- Ta2Mo2O11 in R-3m: HSE06 computed band-gap energy 4.06 eV
- strontium nitrate in Pa-3: HSE06 computed band-gap energy 5.87 eV
- Tl2TiF6 in P-3m1: r2SCAN bulk modulus K 35 GPa
- Ti30WMo6N39 in P-31m: PBEsol total magnetic moment per atom 0.00 μ_B/atom
- NiGaSn in F-43m, (110) surface, no spin: r2SCAN E_vac − EF 4.63 eV
- Hf3Pt2CuInSn2 in P3m1: HSE06 computed band-gap energy 0.71 eV
- LiCa2CeSeS3 in Cmcm: r2SCAN computed minimum direct band gap 0.99 eV
- Cu24Ge7Sb in Imm2: r2SCAN bulk modulus K 139 GPa
- CdZnSeS in Pmc21: r2SCAN+rVV10 bulk modulus K 65 GPa
- WMo2C2O2 in R-3m: r2SCAN cell volume per atom 11.0 Å³/atom
- ordered Cs0.5Na0.5Se in P6_3/mmc, (0001) slab: band alignment in G0W0 (on r2SCAN's bands) ionization energy (G0W0) 4.38 eV, electron affinity χ at the G_0W_0 level 1.72 eV
- TiNbTe4 in C2/m: r2SCAN+D4 exfoliation energy normalised by in-plane area 18.6 meV Å⁻², E_exf (no vdW term) 6.4 meV Å⁻²
- Gd2BeO4 in Pnma: HSE06 computed band-gap energy 5.35 eV
- ScPaS4 in C2/m, (100) slab: HSE06, with the vacuum from r2SCAN+rVV10 ionisation energy calculated with HSE06 6.92 eV, depth of the HSE06 conduction band minimum below the vacuum level 4.56 eV
- Tl2Si4O9 in P6_3/m: r2SCAN+rVV10 rigidity modulus 63 GPa, Young's modulus E 159 GPa
- MnHfO3 in R-3: r2SCAN+U+rVV10 computed band-gap energy 3.79 eV
- TaNb5C6 in P6_3/mcm: r2SCAN formation energy from the elements -0.64 eV/atom
- Rb2Nb5O8 in P4/mmm: r2SCAN crystal density 5.86 g/cm^3, energy relative to competing phases 70 meV/atom, cohesive energy 6.11 eV/atom, DOS at EF 0.22 per eV per atom
- La3Zn3As3N2 in Pmmn: HSE06 computed band-gap energy 0.58 eV
- GaTi3O8 in P-1: r2SCAN+U formation energy from the elements -2.83 eV/atom
- Tl2SrTe2 in R-3m: optB86b-vdW total magnetic moment per atom 0.00 μ_B/atom
- LiAu14Zn10In3 in P1: r2SCAN total magnetic moment per atom 0.00 μ_B/atom
- Ta9Nb2Pb in P4/nmm, no spin: r2SCAN cell volume per atom 19.1 Å³/atom
- LiRh4InGa4 in P4/m, (210) slab: RPBE H adsorption energy (RPBE) -0.19 eV